Within r2SCAN+rVV10, orthorhombic AuO2 (space group No. 69) is found to have a maximum distance from O to its first-shell neighbors of 1.958 Å.